DFT results

titanium aluminide (P4/mmm), bound B–vacancy pair, with the vacancy on the Al site,, B next to 8 Ti and 4 Al, including the vacancy's formation, B taken from α-rhombohedral B, removed Al referred to the pure element
functional: r2SCAN+rVV10 on rescaled r2SCAN geometries
remark: not checked against measurements; run without spin, though r2SCAN would give the crystal moments
solution energy E_sol excluding zero-point energy: 1.76 eV

single Sb atom on S-deficient freestanding monolayer 1H-MoS2, two neighbouring S atoms removed from the top surface
functional: r2SCAN+rVV10
remark: this method missed its lab check
E_sheet + E_free atom − E_sheet+atom at the most stable site: 3.25 eV
saddle-point energy for passing through, measured from the free-atom limit: 3.09 eV
lowest-energy-site energy with respect to bulk antimony: -0.46 eV
energy change on moving one Sb atom from the bulk to the transition state for crossing the sheet: 5.88 eV
lowest-energy-site energy with respect to an adatom on the pristine monolayer: -2.97 eV
energy of the penetration transition state referenced to the adatom on the pristine sheet: 3.37 eV